[r2SCAN+rVV10] O-covered Mo(110) (0.50 ML, threefold sites, 2×1), Cl atom (bonded to 3 Mo of the surface) of the adsorbed product of the step MoO2Cl2 → MoO2Cl* + Cl*, adsorbate coverage of 0.89 per nm² (remark: the product may have lower forms): distance from Cl to the nearest surface Mo atom = 2.46 Å, longest adsorbate–surface Cl–Mo bond = 2.64 Å, perpendicular height above the outermost heavy atom of the adsorbate-free substrate = 0.8 Å